With r2SCAN+U shifted to the HSE06 gap, we obtain for triclinic AgNi2O6Te [P1, no. 1] a theoretical offset of the absorption onset above the band gap of 0.15 eV, an E_onset (direct absorption, α = 10/μm) of 1.47 eV, an absorption coefficient at 589 nm from direct transitions of 14 per μm and an ideal PCE at 0.5 μm absorber thickness (direct transitions only) of 28.5 %.

With DFT-r2SCAN, we obtain for rhombohedral Co3MgSi7 [R-3c, no. 167] a real dielectric function ε1(633 nm) of 18 and an absorptive part ε2 of the complex permittivity for 633 nm light of 21.

Calculations on orthorhombic AlLa2Zn [Pmm2, no. 25] with DFT-r2SCAN yield a 3p orbital population per Al atom (occupied states) of 2.2 and an occupied Al 3p band center relative to the Fermi level of -1.50 eV.

With r2SCAN shifted to the HSE06 gap, we obtain for α-bismuth tin oxide [Cc, no. 9] a refractive index for 589 nm light polarised parallel to the a-axis of 2.24, a refractive index along the b axis at 589 nm of 2.26 and a refractive index n for 589 nm light polarised normal to (001) of 2.27.

Calculations on tetragonal Ag6NbTaTe8 [P-4m2, no. 115] with r2SCAN+rVV10 yield a 5s orbital population per Te atom (occupied states) of 1.8, a Te 5s-band center vs. VBM (occupied states) of -11.22 eV, a 5p orbital population per Te atom (occupied states) of 4.5 and a Te 5p-band center vs. VBM (occupied states) of -2.61 eV.

Calculations on monoclinic Mo5Zr [C2/m, no. 12] with DFT-r2SCAN yield a 44 component of the elastic stiffness tensor in Voigt notation of 85.0 GPa, a 55 component of the elastic stiffness tensor in Voigt notation of 97.8 GPa, a 66 component of the elastic stiffness tensor in Voigt notation of 77.8 GPa, a 15 component of the elastic stiffness tensor in Voigt notation of 19.9 GPa, a 25 component of the elastic stiffness tensor in Voigt notation of 0.3 GPa and a 35 component of the elastic stiffness tensor in Voigt notation of -18.7 GPa.

With DFT-r2SCAN, we obtain for tetragonal F5HMg2Rb2 [P4/mmm, no. 123] a 4p orbital population per Rb atom (occupied states) of 6.0, a Rb 4p-band center vs. VBM (occupied states) of -8.78 eV, a 1s orbital population per H atom (occupied states) of 1.7, a H 1s-band center vs. VBM (occupied states) of -0.41 eV, a 2p orbital population per F atom (occupied states) of 5.8 and a F 2p-band center vs. VBM (occupied states) of -3.56 eV.

With DFT-r2SCAN, we obtain for tetragonal Al4RuSc5 [P4/mmm, no. 123] a product of resistivity and electron mean free path along the least favourable axis of 25.8 ×10⁻¹⁶ Ω m².

With r2SCAN+rVV10, we obtain for triclinic C12H14Cl4N2Pt [P-1, no. 2] an electron effective mass at 11° from the a axis of 2.1 m_0, an electron effective mass at 19° from the b axis of 4.5 m_0 and an electron effective mass me* at 18° from the (001) normal of 10 m_0.

Calculations on tetragonal CrGeOP [P4/nmm, no. 129] with DFT-r2SCAN yield a mean atomic volume of 17.3 Å3/atom.

With r2SCAN+rVV10 shifted to the HSE06 gap, we obtain for triclinic C14H8Ag2N8 [P-1, no. 2] a refractive index for 589 nm light polarised at an angle of 30° to the b-axis of 1.66, a refractive index for 589 nm light polarised at an angle of 31° to the a-axis of 1.87 and a refractive index (589 nm, 20° from c) of 2.35.

With DFT-r2SCAN, we obtain for rhombohedral Al2GaPt4Y [R-3m, no. 166] an energy width ΔE of the hyperbolic window of 0.00 eV and an average interband contribution to Im(ε) in the 800–2500 nm range of 36.